According to DFT-r2SCAN, a Ga atom (bonded to 4 O; 3.10 Å from the defect) at interstitial H (charge +1; as a hydroxyl; nearest metals In at 2.6 Å, In at 2.7 Å, Ga at 3.0 Å, Ga at 3.1 Å and Zn at 3.1 Å) in amorphous InGaZnO4 of low density (5.24 g/cm³) (remark: not checked against measurements; a learned potential made the glass; without the cell's charged background, about 0.2 eV higher per unit of positive charge; with the core hole its sign may differ) has an initial-state gallium 1s core-electron binding energy minus its mean value in the film without defects of 0.29 eV and a Ga 1s BE shift (initial state only, same atom, defective minus pristine) of 0.24 eV.